First-principles data

## 4H-SiC, Zn at the C position (Zn_C), 4H polytype, hexagonal (h) C site, charge +1, 3 unpaired electrons, no free-carrier scattering, 1e20 defects/cm³, averaged over directions
HSE06 (partly with r2SCAN force constants) + T-matrix and Boltzmann transport results
remark: the same calculation in r2SCAN missed its lab check on dopants that give free carriers; the defect's scattering is probably a little low; leaves out scattering by the defect's spin or reorientation; from a small supercell, whose images affect the defect strongly
200 K lattice thermal conductivity: 270 W/m·K
400 K lattice thermal conductivity: 133 W/m·K
600 K lattice thermal conductivity: 93.2 W/m·K

## O-transfer step from adsorbed CFO to the Ir(111) surface, CFO* → CF* + O*
r2SCAN+rVV10//rev-vdW-DF2 results
remark: not checked against measurements
energy of reaction with all species adsorbed separately: 0.01 eV

## Al(acac)Cl2(ads) on RhAl(110) terminated by a mixed Al/Rh layer, acac: acetylacetonate
r2SCAN+rVV10//rev-vdW-DF2 results
remark: the same calculation in rev-vdW-DF2 missed its lab check on binding energies
ΔG of adsorption at 200 °C and a pressure of 10 Pa, harmonic adsorbate model: -0.37 eV
ΔG of adsorption at 300 °C and a pressure of 10 Pa, harmonic adsorbate model: -0.04 eV
ΔG of adsorption at 400 °C and a pressure of 10 Pa, harmonic adsorbate model: 0.29 eV

## Co(PF3)3* fragmentation step giving Co(PF3)2* + PF3* on a CoAl(110) slab with an Al/Co mixed termination
r2SCAN+rVV10//rev-vdW-DF2 results
remark: the same calculation in rev-vdW-DF2 missed its lab check; the program warned about an electronic state; the barrier may be far too high, as the path may not begin at the reactant's lowest pose; only an estimate, as no saddle converged; the slab's lower magnetic state isn't used
activation barrier relative to the adsorbed reactant: 0.43 eV

## SiO2 (amorphous), one H2O molecule
transition-state theory on r2SCAN+rVV10 results
remark: this method missed its lab check on average over such films; a learned potential made the glass; may hold only below about 10^5 Pa; uncertain by an order of magnitude or more; a real film may be far more permeable; in some cells what the saddle joins is unconfirmed, or the barrier is only a lower bound for its path, or the gas only turns or shifts at the saddle, or one of the path's saddles is unconfirmed, so the barrier may be too low, or the top is approximate, as no saddle converged, or a lower path may be missing
5-cell median of log₁₀ permeability at 25 °C in the dilute limit, with permeability in mol·m/(m²·s·Pa): -18.7

## gas-phase reaction SiEt4 + H2O → SiEt3(OH) + C2H6
CCSD(T)//PBE0-D3(BJ) results
reaction enthalpy at 298 K: -102.4 kJ mol⁻¹

## the gas-phase dissociative electron attachment e⁻ + SnMe2(OH)2 → SnMe(OH)2 + CH3⁻
PBE0-D3(BJ)//ωB97X-D3(BJ) results
remark: not checked against measurements
thermodynamic energy threshold E_thr at 0 K: 2.87 eV

## reaction Ru(CH2CHCH2)2(cod)* → Ru(CH2CHCH2)2* + cod* on Ru(0001), cod: 1,5-cyclooctadiene
harmonic transition-state theory on optB88-vdW//rev-vdW-DF2 results
remark: the same calculation in rev-vdW-DF2 missed its lab check on barriers; it probably has a faster way to split; only an estimate, as no saddle converged
base-10 logarithm of the forward reaction rate constant in s⁻¹ at 200 °C: -1.0
base-10 logarithm of the forward reaction rate constant in s⁻¹ at 300 °C: 1.8
base-10 logarithm of the forward reaction rate constant in s⁻¹ at 400 °C: 3.7
log10 of the site-normalized backward rate constant in s⁻¹ at unit coverages, 300 °C: -18.6
log10 of the reaction probability per gas-surface collision at 300 °C: -2.5